First-principles data

ordered Sn₀.₁Si₀.₄Ge₀.₅ (Cm), +2.4% [001] uniaxial strain | GFN1-xTB (tight binding) | average volume per atom 24.2 A^3/atom
C1 Mn6 Se1 Zn2 (P4/mmm) | PBEsol | computed electronic band gap 0.00 eV
La2 O6 Pb1 Ti1 (R-3) | PBEsol | computed lowest direct bandgap 2.087 eV
cubic SrZrO3 (Pm-3m), at 5 GPa, started as Pmmm | PBEsol | computed lowest direct bandgap 3.587 eV
Ga3AlAsP2Sb (Aem2) | PET-OMat-S (machine-learned potential) | incompressibility 63 GPa
N3 Nb2 V1 (C2/m), (001) biaxial strain, ε = +2% | r2SCAN | mean density of states in a window of roughly ±0.4 eV centred on E_F 0.268 states/eV per atom | strain energy E_s 15.54 meV per atom | ⟨σ_∥⟩ (tension positive) 12.27 GPa
Ge1 In2 La1 Si1 (I4mm) | SevenNet-0 (machine-learned potential) | formation energy from the elements -0.33 eV atom⁻¹
Cu5 W1 (P6₃22), under 12 GPa | r2SCAN | unit cell dimension a 4.390 Å | lattice constant c 8.403 Å | mass density 11.88 g/cc | mean nearest-neighbor separation 2.516 Å | shortest center-to-vertex distance in the W coordination polyhedron 2.535 Å | longest center-to-vertex distance in the W coordination polyhedron 2.566 Å
Mo1 Se2 Te2 W1 (P3m1) | rev-vdW-DF2 | formation energy from the elements -0.36 eV atom⁻¹
Pt2Pd2GeSi3 (Pm) | r2SCAN | mean density of states in a window of roughly ±0.2 eV centred on E_F 0.256 states/eV per atom
Hf1 Nb1 O6 Sr2 (P4/mmm) | r2SCAN | mean density of states in a window of roughly ±0.2 eV centred on E_F 0.232 states/eV per atom
ordered Cd₀.₂₅Zn₀.₇₅Te (Cm), (001) in-plane biaxial strain of -2.25%, no out-of-plane cell relaxation | RPBE | electron effective mass 0.08 m_0
I-AuBr (I41/amd), +1% biaxial strain in the (110) plane | LDA (remark: doubtful: it relaxed to a cell whose proportions differ from the given one's by over 8%) | strain energy E_s 0.413 meV per atom | ⟨σ_∥⟩ (tension positive) 0.270 GPa
Bi1 Te4 V1 (P-6m2), in the unit cell of BiTaTe₄ | PBE+D3(BJ) | mean density of states in a window of roughly ±0.2 eV centred on E_F 0.591 states/eV per atom | spin polarization near the Fermi level -20.11 % | max. atomic spin moment m_s 0.932 μB
As2 Se3 (C2/m), (100) biaxial strain, ε = +2% | PBE+D3(BJ) | lowest q = 0 optical phonon frequency ν_opt (minus sign if imaginary) 49.00 cm^-1
Al1 N3 Sc2 (C2/m) | PBE (remark: doubtful) | electron effective mass 0.31 m_0